When unstrained Ga0.5In0.5P (CuPt-ordered, R3m) is measured, the band gap is 1.85 eV (298 K, ordered alloy, smallest gap observed). HSEsol gives GaInP2 in R3m, rhombohedral (constrained to the InGaAs2 lattice) a calculated E_gap of 0.84 eV.
In the lab, Al0.5In0.5N (alloy, wurtzite, P63mc) shows an optical gap of 2.56 eV (film, sputtered on sapphire, degenerate n-type 10^20-10^21 cm-3, Burstein-Moss shifted). DFT-PBEsol gives AlInN2 in P3m1, trigonal (+2% uniaxial deformation along [0001]) a calculated E_gap of 0.68 eV.
WC predicts that LaBiAl2O6 in P-3m1 (on the lattice of LaYAl2O6) has a calculated E_gap of 2.17 eV.
DFT-PBE gives palladium monogermanide in P6_3/mmc, hexagonal (initialized in the NiAs-type phase) a calculated E_gap of 0.00 eV.